Simulation summary

Calculations on Sb substituting for As (site 3 of 4) in In3GaP2As2 (R3m) (1 in 12) with HSE06 hybrid DFT yield a substitution energy of 0.72 eV.